DFT results

compound; space group; theory; result
TlCrGeTe3; P21/m; r²SCAN+rVV10; "electron occupation of the 6s subshell per thallium atom 1.9; barycentre of the filled part of the Tl 6s band referenced to the Fermi energy -5.60 eV; electron occupation of the 6p subshell per thallium atom 1.1; electron occupation of the 3d subshell per chromium atom 4.8; barycentre of the filled part of the Cr 3d band referenced to the Fermi energy -2.46 eV; electron occupation of the 4s subshell per germanium atom 1.6"
monoclinic Zr₂CuZn₂; C2/m; DFT (r2SCAN); "electron occupation of the 4d subshell per zirconium atom 3.4; barycentre of the filled part of the Zr 4d band referenced to the Fermi energy -1.54 eV; electron occupation of the 3d subshell per copper atom 9.7; barycentre of the filled part of the Cu 3d band referenced to the Fermi energy -3.23 eV; electron occupation of the 3d subshell per zinc atom 9.9; barycentre of the filled part of the Zn 3d band referenced to the Fermi energy -7.23 eV"
monoclinic Li₃AgPu₂S₆; C2/m; DFT (r2SCAN); "electron occupation of the 4d subshell per silver atom 9.8; occupied Ag 4d band center relative to the valence band maximum -3.12 eV; electron occupation of the 6d subshell per plutonium atom 2.4; electron occupation of the 5f subshell per plutonium atom 5.1; occupied Pu 5f band center relative to the valence band maximum -1.50 eV; electron occupation of the 3p subshell per sulfur atom 4.7"
MgTiPdPt; F-43m; DFT (r2SCAN); "electron occupation of the 3d subshell per titanium atom 2.8; barycentre of the filled part of the Ti 3d band referenced to the Fermi energy -2.54 eV; electron occupation of the 4d subshell per palladium atom 9.4; barycentre of the filled part of the Pd 4d band referenced to the Fermi energy -3.68 eV; electron occupation of the 5d subshell per platinum atom 9.1; barycentre of the filled part of the Pt 5d band referenced to the Fermi energy -3.99 eV"
Ba6As3Br2Cl; P-3m1; r²SCAN+rVV10; "electron occupation of the 5p subshell per barium atom 6.0; occupied Ba 5p band center relative to the valence band maximum -12.89 eV; electron occupation of the 4s subshell per arsenic atom 1.8; occupied As 4s band center relative to the valence band maximum -8.27 eV; electron occupation of the 4p subshell per arsenic atom 5.0; occupied As 4p band center relative to the valence band maximum -0.34 eV"
CsPb2InCl8; P-1; r²SCAN+rVV10; "electron occupation of the 5p subshell per cesium atom 6.0; occupied Cs 5p band center relative to the valence band maximum -6.12 eV; electron occupation of the 6s subshell per lead atom 2.0; occupied Pb 6s band center relative to the valence band maximum -5.83 eV; electron occupation of the 6p subshell per lead atom 1.2; electron occupation of the 5s subshell per indium atom 0.8"
tetragonal MgIn₃; P4/mmm; DFT (r2SCAN); "electron occupation of the 5s subshell per indium atom 1.4; barycentre of the filled part of the In 5s band referenced to the Fermi energy -4.77 eV; electron occupation of the 5p subshell per indium atom 2.0; barycentre of the filled part of the In 5p band referenced to the Fermi energy -3.35 eV"
triclinic C₁₆H₁₁N₅O₇; P1̄; r²SCAN+rVV10; "electron occupation of the 2p subshell per carbon atom 2.7; occupied C 2p band center relative to the valence band maximum -5.15 eV; electron occupation of the 1s subshell per hydrogen atom 0.7; occupied H 1s band center relative to the valence band maximum -6.16 eV; electron occupation of the 2p subshell per oxygen atom 4.4; occupied O 2p band center relative to the valence band maximum -3.44 eV"
tetragonal Ba₄Ca₅; I4/mmm; DFT (r2SCAN); "electron occupation of the 5p subshell per barium atom 6.0; barycentre of the filled part of the Ba 5p band referenced to the Fermi energy -14.57 eV"
monoclinic C₁₀H₁₃ClN₂O₄S; C2/m; r²SCAN+rVV10; "electron occupation of the 2p subshell per carbon atom 2.7; occupied C 2p band center relative to the valence band maximum -5.10 eV; electron occupation of the 1s subshell per hydrogen atom 0.6; occupied H 1s band center relative to the valence band maximum -5.50 eV; electron occupation of the 2p subshell per oxygen atom 4.7; occupied O 2p band center relative to the valence band maximum -4.10 eV"
Ti6FeS2; P-62m; DFT (r2SCAN); "electron occupation of the 3d subshell per titanium atom 3.0; barycentre of the filled part of the Ti 3d band referenced to the Fermi energy -1.64 eV; electron occupation of the 3d subshell per iron atom 6.9; barycentre of the filled part of the Fe 3d band referenced to the Fermi energy -2.12 eV; electron occupation of the 3p subshell per sulfur atom 4.6; barycentre of the filled part of the S 3p band referenced to the Fermi energy -6.11 eV"
tetragonal CsNa(SH)₂; I4/m; DFT (r2SCAN); "electron occupation of the 5p subshell per cesium atom 6.0; occupied Cs 5p band center relative to the valence band maximum -7.32 eV; electron occupation of the 1s subshell per hydrogen atom 0.8; occupied H 1s band center relative to the valence band maximum -6.82 eV; electron occupation of the 3p subshell per sulfur atom 5.0; occupied S 3p band center relative to the valence band maximum -1.20 eV"
triclinic AuSiF₆; P1̄; DFT (r2SCAN); "electron occupation of the 5d subshell per gold atom 9.2; occupied Au 5d band center relative to the valence band maximum -1.77 eV; electron occupation of the 3p subshell per silicon atom 0.6; occupied Si 3p band center relative to the valence band maximum -5.87 eV; electron occupation of the 2p subshell per fluorine atom 5.6; occupied F 2p band center relative to the valence band maximum -3.79 eV"
BaV6O11; Cmcm; r²SCAN+U; "electron occupation of the 5p subshell per barium atom 5.9; occupied Ba 5p band center relative to the valence band maximum -12.25 eV; electron occupation of the 3d subshell per vanadium atom 3.1; occupied V 3d band center relative to the valence band maximum -3.04 eV; electron occupation of the 2p subshell per oxygen atom 5.0; occupied O 2p band center relative to the valence band maximum -4.53 eV"
orthorhombic Ca₂PtH₄; Pmmn; DFT (r2SCAN); "electron occupation of the 5d subshell per platinum atom 9.2; occupied Pt 5d band center relative to the valence band maximum -3.52 eV; electron occupation of the 1s subshell per hydrogen atom 1.4; occupied H 1s band center relative to the valence band maximum -4.68 eV"
monoclinic (H₃O)Cr(H₅O₂)F₅·2H₂O; Pc; r²SCAN+U+rVV10; "electron occupation of the 3d subshell per chromium atom 3.8; occupied Cr 3d band center relative to the valence band maximum -1.96 eV; electron occupation of the 2p subshell per oxygen atom 5.0; occupied O 2p band center relative to the valence band maximum -4.54 eV; electron occupation of the 1s subshell per hydrogen atom 0.4; occupied H 1s band center relative to the valence band maximum -7.55 eV"
monoclinic BaAcAlS₄; P2₁/m; r²SCAN+rVV10; "electron occupation of the 3p subshell per sulfur atom 4.9; occupied S 3p band center relative to the valence band maximum -1.92 eV"
tetragonal CaMg₃₀ZnO₃₂; P4/mmm; DFT (r2SCAN); "electron occupation of the 3d subshell per zinc atom 10; occupied Zn 3d band center relative to the valence band maximum -4.17 eV; electron occupation of the 2p subshell per oxygen atom 5.5; occupied O 2p band center relative to the valence band maximum -1.99 eV"
triclinic C₁₄H₂₆Cl₄Hg₂N₂O₄P₂S₂; P1̄; r²SCAN+rVV10; "electron occupation of the 2p subshell per nitrogen atom 4.0; occupied N 2p band center relative to the valence band maximum -5.99 eV; electron occupation of the 1s subshell per hydrogen atom 0.7; occupied H 1s band center relative to the valence band maximum -5.85 eV; electron occupation of the 5d subshell per mercury atom 10; occupied Hg 5d band center relative to the valence band maximum -6.17 eV"
monoclinic CsTl₂CrCl₆; P2₁/c; r²SCAN+U+rVV10; "electron occupation of the 5p subshell per cesium atom 6.0; occupied Cs 5p band center relative to the valence band maximum -7.19 eV; electron occupation of the 6s subshell per thallium atom 1.9; occupied Tl 6s band center relative to the valence band maximum -3.23 eV; electron occupation of the 6p subshell per thallium atom 0.8; electron occupation of the 3d subshell per chromium atom 4.4"
Y2IrPd3Ga4; P-4m2; DFT (r2SCAN); "electron occupation of the 4d subshell per yttrium atom 1.8; barycentre of the filled part of the Y 4d band referenced to the Fermi energy -2.55 eV; electron occupation of the 5d subshell per iridium atom 8.1; barycentre of the filled part of the Ir 5d band referenced to the Fermi energy -2.76 eV; electron occupation of the 4d subshell per palladium atom 9.2; barycentre of the filled part of the Pd 4d band referenced to the Fermi energy -3.74 eV"
Ce2N2S; P-3m1; DFT (r2SCAN); "electron occupation of the 5d subshell per cerium atom 1.9; occupied Ce 5d band center relative to the valence band maximum -2.77 eV; electron occupation of the 4f subshell per cerium atom 0.9; occupied Ce 4f band center relative to the valence band maximum -1.11 eV; electron occupation of the 2p subshell per nitrogen atom 3.7; occupied N 2p band center relative to the valence band maximum -1.68 eV"
monoclinic LuB₁₂H₁₂; C2/c; DFT (r2SCAN); "electron occupation of the 1s subshell per hydrogen atom 0.9; occupied H 1s band center relative to the valence band maximum -7.04 eV"
monoclinic Lu₁₅YO₂₄; C2; DFT (r2SCAN); "electron occupation of the 5d subshell per lutetium atom 1.2; occupied Lu 5d band center relative to the valence band maximum -2.60 eV; electron occupation of the 4f subshell per lutetium atom 14; occupied Lu 4f band center relative to the valence band maximum -1.64 eV; electron occupation of the 4d subshell per yttrium atom 1.2; occupied Y 4d band center relative to the valence band maximum -2.56 eV"
monoclinic Cs₂SnS₃; C2/m; r²SCAN+rVV10; "electron occupation of the 5p subshell per cesium atom 6.0; occupied Cs 5p band center relative to the valence band maximum -7.26 eV; electron occupation of the 5s subshell per tin atom 1.2; occupied Sn 5s band center relative to the valence band maximum -7.70 eV; electron occupation of the 5p subshell per tin atom 2.0; electron occupation of the 3p subshell per sulfur atom 4.9"
Y2Ni3IrGe4; P-4m2; DFT (r2SCAN); "electron occupation of the 4s subshell per germanium atom 1.4; barycentre of the filled part of the Ge 4s band referenced to the Fermi energy -9.47 eV; electron occupation of the 4p subshell per germanium atom 3.0; barycentre of the filled part of the Ge 4p band referenced to the Fermi energy -3.86 eV"
tetragonal Ba₂EuReO₆; I4/m; DFT (r2SCAN); "electron occupation of the 5d subshell per rhenium atom 4.1; barycentre of the filled part of the Re 5d band referenced to the Fermi energy -5.75 eV; electron occupation of the 2p subshell per oxygen atom 5.0; barycentre of the filled part of the O 2p band referenced to the Fermi energy -4.53 eV"
monoclinic YAuTe₂; Cm; r²SCAN+rVV10; "electron occupation of the 4d subshell per yttrium atom 2.0; electron occupation of the 5d subshell per gold atom 9.7; occupied Au 5d band center relative to the valence band maximum -4.68 eV; electron occupation of the 5s subshell per tellurium atom 1.8; occupied Te 5s band center relative to the valence band maximum -11.34 eV; electron occupation of the 5p subshell per tellurium atom 4.5"
orthorhombic Ba₃AgAu; Pnma; DFT (r2SCAN); "electron occupation of the 5p subshell per barium atom 6.0; barycentre of the filled part of the Ba 5p band referenced to the Fermi energy -14.54 eV; electron occupation of the 4d subshell per silver atom 9.9; barycentre of the filled part of the Ag 4d band referenced to the Fermi energy -4.84 eV; electron occupation of the 5d subshell per gold atom 9.8; barycentre of the filled part of the Au 5d band referenced to the Fermi energy -4.79 eV"
CsCl-type SrTe; -; r²SCAN+rVV10; "electron occupation of the 5s subshell per tellurium atom 1.9; occupied Te 5s band center relative to the valence band maximum -10.65 eV; electron occupation of the 5p subshell per tellurium atom 5.4; occupied Te 5p band center relative to the valence band maximum -2.26 eV"
hexagonal LaNi₄Al; P6̄m2; DFT (r2SCAN); "electron occupation of the 5d subshell per lanthanum atom 2.5; barycentre of the filled part of the La 5d band referenced to the Fermi energy -2.83 eV; electron occupation of the 4f subshell per lanthanum atom 0.2; barycentre of the filled part of the La 4f band referenced to the Fermi energy -1.81 eV; electron occupation of the 3d subshell per nickel atom 8.9; barycentre of the filled part of the Ni 3d band referenced to the Fermi energy -1.81 eV"
tetragonal W₅SiB₂; I4/mcm; DFT (r2SCAN); "electron occupation of the 5d subshell per tungsten atom 5.0; barycentre of the filled part of the W 5d band referenced to the Fermi energy -3.86 eV; electron occupation of the 3p subshell per silicon atom 2.9; barycentre of the filled part of the Si 3p band referenced to the Fermi energy -5.22 eV; electron occupation of the 2p subshell per boron atom 2.6; barycentre of the filled part of the B 2p band referenced to the Fermi energy -5.14 eV"